With rev-vdW-DF2, we obtain for Ta(CH3)2(NH)Cl2(ads) → Ta(CH3)(NH)Cl2(ads) + CH3(ads) on ε-TaN(10-11) (N termination) (remark: this method missed its lab check) a reaction barrier measured from the adsorbed reactant of 0.71 eV.